DFT results

Within harmonic transition-state theory on rev-vdW-DF2, the elementary step CH$_{3}$OH* + O* → CH$_{3}$O* + OH* on Mo(110) (remark: this method missed its lab check on barriers) is found to have a log10 of the reverse rate constant in s⁻¹ at 300 °C, per site at unit coverages of 8.3.